Computed values

1. Hf$_3$PbSe$_8$ (Cmmm, orthorhombic): DFT (PBEsol) heat of formation -0.9 eV/atom
2. Co$_6$FeMo$_6$ (R$\bar{3}$m, rhombohedral): DFT (PBE) heat of formation 0.0 eV/atom
3. alpha-cesium lead bromide: SCAN (remark: doubtful: it includes the strain energy of another functional's geometry) heat of formation -1.5 eV/atom
4. SnSb$_2$Te$_4$ (R$\bar{3}$m, rhombohedral): r2SCAN+rVV10 (remark: doubtful: it includes the strain energy of another functional's geometry) heat of formation -0.2 eV/atom [experiment: formation enthalpy = -140.4 kJ/mol (298 K, EMF)]
5. PNbO4 (Cmmm): r2SCAN meta-GGA heat of formation -2.2 eV/atom
6. lithium hexafluoroferrate (Li$_3$FeF$_6$) (R$\bar{3}$, rhombohedral): PBE+U heat of formation -3.0 eV/atom
7. zinc gallium selenide (ZnGa$_2$Se$_4$) (Aem2, orthorhombic): DFT (PBEsol) heat of formation -0.6 eV/atom
8. SiSn (P3m1): SevenNet-l3i5 (machine-learned potential) heat of formation 0.2 eV/atom
9. Hg3S2Te (I-4m2): DFT (PBE) heat of formation -0.1 eV/atom
10. InCdNb$_6$ (Pm$\bar{3}$, cubic): PET-OMat-S (machine-learned potential) heat of formation 0.1 eV/atom
11. VZrC$_2$ (P4/mmm, tetragonal): PET-OMAD-S (machine-learned potential) heat of formation -0.5 eV/atom
12. RuZrSrBaO$_6$ (Pmmm, orthorhombic): DFT (PBE) heat of formation -2.5 eV/atom
13. rocksalt barium sulfide: r2SCAN meta-GGA heat of formation -2.4 eV/atom [experiment: formation enthalpy = -443.5 kJ/mol (NaCl type, 298 K)]
14. Cr$_2$Ta$_2$CN$_3$ (C2/m, monoclinic): DFT (PBEsol) heat of formation -0.7 eV/atom
15. strontium zirconate (SrZrO$_3$) (Cmcm, orthorhombic): MACE-MPA-0 (machine-learned potential) heat of formation -3.4 eV/atom [experiment: SrZrO3 (Pnma): formation enthalpy = -1767.3 kJ/mol, or -3.6634 eV/atom (298 K)]
16. Mg$_2$KRbF$_6$ (Fm$\bar{3}$m, cubic): DFT (PBE) heat of formation -3.3 eV/atom